crystal & space group & system & method & remark & result \\
\hline
PbO & Pnma & -2% biaxial strain in the (100) plane & rVV10 & - & lowest zone-centre optic mode frequency (negative when imaginary) 12.87 cm^-1 \\
In2PdAgAu2 & No. 5 & - & PBEsol & doubtful: the cells may differ in a second way, such as a distortion that only some of them made, so their differences needn't come from the stated change & ΔE$_f$ -0.20 eV atom⁻¹ \\
SrScZn2Ga2 & P-3m1 & - & SevenNet-l3i5 (machine-learned potential) & - & compression modulus 56 GPa \\
HfMoNi$_6$ & P-6m2 & - & r²SCAN+rVV10 & - & calculated E$_{gap}$ 0.00 eV \\
Ca$_2$MgS$_3$ & P-3m1 & - & M08-HX & - & calculated E$_{gap}$ 5.69 eV \\
AuAlS2 & R-3m & - & rev-vdW-DF2 & - & average electron effective mass 0.31 m₀ \\
Mg$_3$LaAl$_8$ & P3m1 & - & PBEsol & - & compression modulus 65 GPa \\
Cs$_2$SnBrI$_3$ & Immm & - & PBEsol & - & transverse sound velocity v$_t$ of the polycrystalline aggregate 1.113 km s⁻¹; Debye temperature from elastic constants 102.7 K \\
Bi$_4$Se$_4$IBr$_3$ & Cm & - & r²SCAN+D3(BJ) & - & calculated E$_{gap}$ 1.53 eV \\
ZnSiN$_2$ & R-3m & at 8 GPa & PBEsol & doubtful & lattice thermal conductivity κ$_L$ along c at 300 K 8.536 W/mK \\
Mg$_2$In$_3$AlO$_8$ & R-3m & on the lattice of Cd2In3AlO8 & r²SCAN+rVV10 & - & calculated lowest direct bandgap 2.378 eV \\
CdZn$_3$SeTe$_3$ & Amm2 & +0.5% biaxial strain in the (010) plane & PET-OMAD-S (machine-learned potential) & - & atomic volume 28.2 Å3/atom \\